Simulation summary

HISS run on interstitial H near the interface of Al2O3 on In-terminated InAs(001), 2.0 Å into the InAs from interface 2, the lower cation-terminated (001) face of InAs against Al2O3, bonded to 1 As at charge +1, bonded to 1 In at charge -1 (remark: one site in one model; includes a wider rearrangement of the stack; not converged with the cell's size; the same calculation in HSE06 missed its lab check) finished: U_eff = E(q+1) + E(q−1) − 2E(q) at q = 0 = -1.31 eV
TASK run on interstitial H near the interface of Si3N4 on Si(111), 2.4 Å into the Si from interface 1, bonded to 1 Si at charge +1, bonded to 1 Si at charge -1 (remark: one site in one model; the same calculation in HSE06 missed its lab check) finished: U_eff = E(q+1) + E(q−1) − 2E(q) at q = 0 = -0.59 eV
TASK run on interstitial O near the interface of amorphous HfO2 on amorphous In2O3, 6.9 Å into the amorphous In2O3 from interface 1, bonded to 2 O at charge +2, bonded to 4 In at charge -2 (remark: one site in one model; its depth differs with its charge; the same calculation in HSE06 missed its lab check) finished: U_eff = E(q+1) + E(q−1) − 2E(q) at q = +1 = 0.46 eV, U_eff = E(q+1) + E(q−1) − 2E(q) at q = 0 = 0.14 eV, U_eff = E(q+1) + E(q−1) − 2E(q) at q = -1 = -0.54 eV
HSE run on N on Si's site near the interface of pseudomorphic Si0.75Ge0.25 on Si(001), 3.7 Å on the Si side of interface 1, site bonded to 4 Si atoms (remark: one site in one model; this method missed its lab check) finished: U_eff = E(q+1) + E(q−1) − 2E(q) at q = 0 = 0.45 eV
r²SCAN run on interstitial oxygen near the interface between amorphous HfO2 and the underlying amorphous In3GaZn2O8, 1.4 Å from interface 2 inside amorphous HfO2, coordinated by 2 Hf + 1 O in the 0 charge state and by 2 Hf + 1 Zn in the -2 state (remark: one site in one model; the defect moves or rebonds away from this site; not converged with the cell's size; the same calculation in HSE06 missed its lab check) finished: U_eff = E(q+1) + E(q−1) − 2E(q) at q = -1 = -1.03 eV
r²SCAN run on nitrogen incorporated in place of oxygen in an amorphous In-Zn-O network (In-to-Zn ratio of 5 to 1), site: O, original bonds: O–In 2.04 Å, O–In 2.07 Å, O–In 2.11 Å (remark: a learned potential made the glass; not checked against measurements, and a related check on crystals missed; a single hole may be bound too weakly; one site in one model; includes a lasting rearrangement of the glass) finished: U_eff = 0.16 eV
DD-PBE0 run on O interstitial defect in amorphous In2O3, site hosting a peroxo group at defect charge 0, one O bound to two In (2.21, 2.42 Å) and the other to three In (2.25, 2.32, 2.56 Å) (remark: a learned potential made the glass; not checked against measurements, and a related check on crystals missed; a single hole may be bound too weakly; one site in one model) finished: U_eff = -0.36 eV
TASK run on near-interface H interstitial in Si2N2O/Si(001), d = 5.6 Å into Si from interface 1, 2-fold Si coordination for q = +1, 1-fold for q = -1 (remark: one site in one model; its depth differs with its charge; the same calculation in HSE06 missed its lab check) finished: U_eff = E(q+1) + E(q−1) − 2E(q) at q = 0 = -0.19 eV
TASK run on aluminum vacancy (V_Al) in the vicinity of the Al2O3/Al0.25Ga0.75N(0001) interface, Al0.25Ga0.75N side of interface 1, the Ga-face (0001) of Al0.25Ga0.75N facing Al2O3, 6.0 Å in, 4 N neighbours (remark: one site in one model; the defect moves or rebonds away from this site; the same calculation in HSE06 missed its lab check) finished: U_eff = E(q+1) + E(q−1) − 2E(q) at q = +3 = 1.02 eV
r²SCAN run on interstitial oxygen near the interface between amorphous HfO2 and the underlying amorphous InGa3Zn2O8, on the amorphous InGa3Zn2O8 side of interface 1 at 1.1 Å, 1 Hf + 1 O neighbours in the +2 state and 1 Ga + 1 Hf + 1 In in the -2 state (remark: one site in one model; includes a wider rearrangement of the stack; not converged with the cell's size; the same calculation in HSE06 missed its lab check) finished: U_eff = E(q+1) + E(q−1) − 2E(q) at q = 0 = 0.54 eV, U_eff = E(q+1) + E(q−1) − 2E(q) at q = -1 = -0.76 eV
HSE run on interstitial Ga near the interface of amorphous HfO2 on amorphous InGaZn4O7, 0.1 Å into the amorphous HfO2 from interface 2, bonded to 5 O at charge +3, bonded to 5 O at charge +1 (remark: one site in one model; this method missed its lab check) finished: U_eff = E(q+1) + E(q−1) − 2E(q) at q = +2 = -2.01 eV
HISS run on V_O near an interface of HfO2/SiO2/Si(110), site bound to 2 Si in amorphous SiO2, 0.2 Å from interface 1, where SiO2 meets the upper (110) face of silicon (remark: one site in one model; not converged with the cell's size; the same calculation in HSE06 missed its lab check) finished: U_eff = E(q+1) + E(q−1) − 2E(q) at q = +1 = -2.63 eV, U_eff = E(q+1) + E(q−1) − 2E(q) at q = -1 = -1.69 eV
TASK run on interstitial F near the interface of amorphous Al2O3 on amorphous InGaZn4O7, 7.0 Å into the amorphous InGaZn4O7 from interface 1, bonded to 1 In + 1 Zn at charge +1, bonded to 1 In + 1 Zn at charge -1 (remark: one site in one model; involves a charge at which the stack's own anions bond to each other; the same calculation in HSE06 missed its lab check) finished: U_eff = E(q+1) + E(q−1) − 2E(q) at q = 0 = -0.17 eV
HSE run on Ga vacancy near the GaN(1-100)/SiO2 interface, 3.4 Å deep in GaN, measured from interface 2, 4-fold coordinated by N (remark: one site in one model; the defect moves or rebonds away from this site; not converged with the cell's size; this method missed its lab check) finished: U_eff = E(q+1) + E(q−1) − 2E(q) at q = +3 = 0.78 eV
r²SCAN run on interstitial oxygen near the interface between amorphous Al2O3 and the underlying amorphous In3GaZn2O8, 2.4 Å from interface 1 inside amorphous In3GaZn2O8, coordinated by 2 Ga + 1 O in the +2 charge state and by 2 Ga + 1 Zn in the -2 state (remark: one site in one model; the defect moves or rebonds away from this site; its depth differs with its charge; the same calculation in HSE06 missed its lab check) finished: U_eff = E(q+1) + E(q−1) − 2E(q) at q = 0 = 0.69 eV
r²SCAN run on interstitial H near the interface of HfO2 on Ge(001), 3.9 Å into the Ge from interface 1, the upper (001) face of Ge against HfO2, bonded to 1 Ge at charge +1, bonded to 1 Ge at charge -1 (remark: one site in one model; includes a wider rearrangement of the stack; not converged with the cell's size; its depth differs with its charge; the same calculation in HSE06 missed its lab check) finished: U_eff = E(q+1) + E(q−1) − 2E(q) at q = 0 = -2.47 eV
HSE run on O_C defect near the polar-face SiO2/4H-SiC interface, 3.6 Å inside 4H-SiC from interface 2, where its C face (000-1) meets SiO2, site bonded to 4 Si (remark: one site in one model; this method missed its lab check) finished: U_eff = E(q+1) + E(q−1) − 2E(q) at q = +1 = -0.24 eV, U_eff = E(q+1) + E(q−1) − 2E(q) at q = 0 = 2.05 eV
TASK run on O interstitial at SiO2/polar Al0.25Ga0.75N interfaces, 0.4 Å into the amorphous SiO2 from interface 2, the N face, (000-1), of Al0.25Ga0.75N against SiO2, bonded to 1 N + 1 Si at charge +1, bonded to 1 Al + 1 Ga + 1 Si at charge -2 (remark: one site in one model; not converged with the cell's size; the same calculation in HSE06 missed its lab check) finished: U_eff = E(q+1) + E(q−1) − 2E(q) at q = -1 = -1.20 eV
HSE06 (relaxed in HSE06) run on O interstitial defect in amorphous Ga2O3, at a site where it sits at charge 0 as a peroxide ion, one O bonded to Ga at 1.93 and 1.95 Å, the other O to Ga at 1.93 Å (remark: a learned potential made the glass; not checked against measurements, and a related check on crystals missed; one site in one model; includes a lasting rearrangement of the glass) finished: U_eff = -0.69 eV
HISS run on Mo_Al near the a-Al2O3/monolayer MoS2 interface, d = 5.0 Å from interface 1 into a-Al2O3, local coordination 4 × O (remark: one site in one model; includes a wider rearrangement of the stack; not converged with the cell's size; the same calculation in HSE06 missed its lab check) finished: U_eff = E(q+1) + E(q−1) − 2E(q) at q = +2 = 1.41 eV
HSE run on vacant Si site near the boundary between HfO2 and a Si(001) substrate, 1.6 Å into the Si from interface 2, the lower (001) face of Si against HfO2, at a site bonded to 4 Si (remark: one site in one model; a nearby site is lower; a lower state of another sort isn't counted; the defect moves or rebonds away from this site; includes a wider rearrangement of the stack; not converged with the cell's size; this method missed its lab check) finished: U_eff = E(q+1) + E(q−1) − 2E(q) at q = +1 = 1.08 eV
r²SCAN run on a Ge vacancy near the interface of Al2O3 on Ge(001), 4.7 Å into the Ge from interface 1, the upper (001) face of Ge against Al2O3, at a site bonded to 4 Ge (remark: one site in one model; not converged with the cell's size; the same calculation in HSE06 missed its lab check) finished: U_eff = E(q+1) + E(q−1) − 2E(q) at q = -1 = -0.17 eV, U_eff = E(q+1) + E(q−1) − 2E(q) at q = -2 = 0.67 eV
HISS run on interstitial hydrogen near the interface between amorphous Al2O3 and the underlying amorphous SiO2, on the a-SiO2 side, 3.6 Å from interface 1, bonds: 1 O at charge +1, 1 Si at charge -1 (remark: one site in one model; its depth differs with its charge; the same calculation in HSE06 missed its lab check) finished: U_eff = E(q+1) + E(q−1) − 2E(q) at q = 0 = -3.03 eV
r²SCAN run on nitrogen incorporated in place of oxygen in an amorphous Ga-Zn-O network (Ga-to-Zn ratio of 1 to 2), O site originally coordinated by Ga (1.77 Å) and two Zn (1.90 and 1.96 Å) (remark: a learned potential made the glass; not checked against measurements, and a related check on crystals missed; a single hole may be bound too weakly; one site in one model) finished: U_eff = 0.31 eV